Calculations on tetragonal VMo2O6 (space group No. 136) with r²SCAN yield a mean screening shift of the O 1s core level of 0.30 eV.

Calculations on foordite SnNb2O6 with r²SCAN yield a mean screening shift of the O 1s core level of 1.03 eV.